Computed values

compound	symmetry	system	theory	result
Ta3Ru2Rh	No. 123	-	DFT (r2SCAN)	shear modulus μ 85.4 GPa; modulus of elasticity 231 GPa; Poisson's ratio 0.35; theoretical density 14.9 g/cm³; bulk modulus (K) 260 GPa; universal anisotropy factor AU 0.19
Hf3MoC4	No. 166	-	DFT (r2SCAN)	spectral reflectance R(λ) at 450 nm 39 %; spectral reflectance R(λ) at 550 nm 43 %; spectral reflectance R(λ) at 633 nm 49 %; spectral reflectance R(λ) at 650 nm 50 %
C2H6N6O2	No. 9	-	r2SCAN+rVV10	electron effective mass 22.00 m₀
NiNb3(PO4)6	No. 1	-	r2SCAN+U	V/N 13.7 Å^3/atom
BaPd12Ge6	No. 166	-	DFT (r2SCAN)	average interband ε₂ between 800 and 2500 nm 32
Rb2CeCu2Se4	No. 12	-	r2SCAN+rVV10	electron effective mass for density of states calculations 23 m₀; effective DOS Nc (T = 300 K) 2.8e+21 cm⁻³; E_CB2 − E_CB1 0.00 eV; mh* 1.3 m₀; mdh* 4.5 m₀; effective density of states at the valence band edge at 300 K 2.4e+20 cm⁻³
CrAu6In	P4/mmm	-	DFT (r2SCAN)	density of states at the Fermi energy including spin-orbit interaction 0.32 per eV per atom
Pb2NiWO6	No. 225	-	r2SCAN+U	E_hull 39 meV/atom; theoretical density 9.94 g/cm³
ordered AgSn0.5Ge0.5Se2	No. 31	-	r2SCAN+rVV10 shifted to the HSE06 gap	a-axis refractive index at 589 nm 2.63; nb(589 nm) 3.23; refractive index for 589 nm light polarised parallel to the c-axis 3.43
SrAg4P2	R-3m	-	DFT (r2SCAN)	(ρλ)_max (worst transport axis) 188 ×10⁻¹⁶ Ω m²
Ba2EuNpO6	P-1	-	r2SCAN+U	plasma frequency 0.30 eV; root-mean-square Fermi velocity 0.27 ×10⁵ m/s; ρ0 × λ 158 ×10⁻¹⁶ Ω m²; smallest intraband plasma frequency 0.13 eV; largest principal plasma frequency 0.38 eV; ρ × λ (best axis) 99.4 ×10⁻¹⁶ Ω m²
CaPd2Au	No. 123	-	DFT (r2SCAN)	mean Bader charge on calcium atoms 1.35 e; mean Bader charge on palladium atoms -0.39 e; mean Bader charge on gold atoms -0.57 e
CrCoIr2	No. 38	-	DFT (r2SCAN)	shortest Co–Ir distance 2.59 Å; shortest Cr–Ir distance 2.60 Å
Fr2RbTaTe4	No. 121	-	r2SCAN+rVV10	4p-projected electron count per Rb site in the occupied bands 6.0; rubidium 4p band centre (filled states only, valence band top at zero) -10.98 eV; 5d-projected electron count per Ta site in the occupied bands 3.7; tantalum 5d band centre (filled states only, valence band top at zero) -1.65 eV; 5s-projected electron count per Te site in the occupied bands 1.8; tellurium 5s band centre (filled states only, valence band top at zero) -9.80 eV
MoNi12Ga3	No. 123	-	DFT (r2SCAN)	4p-projected electron count per Ga site in the occupied bands 2.5; occupied Ga 4p band center relative to the Fermi level -4.37 eV
ScSeS	P-1	-	DFT (r2SCAN)	energy spacing of the two uppermost valence bands 0.49 eV
ordered NiGa0.75Al0.25	No. 123	-	DFT (r2SCAN)	average interband ε₂ between 800 and 2500 nm 3.2
In4Sn4Bi3	No. 2	119Sn Mössbauer resonance	r2SCAN+rVV10	mean IS (vs. CaSnO3 or SnO2) 2.60 mm/s
ZrNi2Si3	I4/mmm	-	DFT (r2SCAN)	shear modulus μ 105 GPa; modulus of elasticity 262 GPa; Poisson's ratio 0.25; theoretical density 5.81 g/cm³; bulk modulus (K) 172 GPa; universal anisotropy factor AU 0.13
Tl2HgSnTe4	No. 121	-	r2SCAN+rVV10	mean Bader charge on thallium atoms 0.49 e; mean Bader charge on mercury atoms 0.17 e; mean Bader charge on tin atoms 0.80 e; mean Bader charge on tellurium atoms -0.49 e
Sr2Pd6SnP	No. 166	-	DFT (r2SCAN)	shear modulus μ 21.6 GPa; modulus of elasticity 59.9 GPa; Poisson's ratio 0.39; theoretical density 7.45 g/cm³; bulk modulus (K) 90.4 GPa; universal anisotropy factor AU 2.0
VMn3Ni12	No. 123	-	DFT (r2SCAN)	V/N 11.1 Å^3/atom
KBeAs	No. 62	-	DFT (r2SCAN)	me*[010] 0.53 m₀; electron effective mass along a 1.2 m₀; electron effective mass along c 3.1 m₀
LaCrO3	Pnma	-	r2SCAN+U shifted to the HSE06 gap	a-axis refractive index at 589 nm 2.21; nb(589 nm) 2.21; refractive index for 589 nm light polarised parallel to the c-axis 2.23